DFT results

According to DFT-LDA, a (100) slab of tetragonal Y₂HfGa₂ intermetallic in P4/mbm (film 18.2 angstroms in thickness) (remark: doubtful: it includes the strain energy of another functional's geometry) has a surface formation energy of 1.8 J/m2.